Calculated properties

Compound	System	Theory	Remark	⁷¹Ga quadrupole coupling constant (C_Q) [MHz]
amorphous InGaZnO4	Ga atom (bonded to 4 O; 3.39 Å from the defect) at an O vacancy holding one H (charge -1; as H on metal; the missing O was bonded to 2 In and 2 Zn; nearest metals Zn at 1.6 Å, Zn at 2.2 Å, In at 2.3 Å, In at 2.6 Å and Zn at 3.1 Å)	LAK on r2SCAN geometries	such values missed their lab check; a learned potential made the glass; it may ionize in a larger cell; metals trap two of the electrons, and in HSE06 such forms are almost never as stable as charge +1; includes a lasting rearrangement of the glass; the sign means little, as η is near 1	-7.2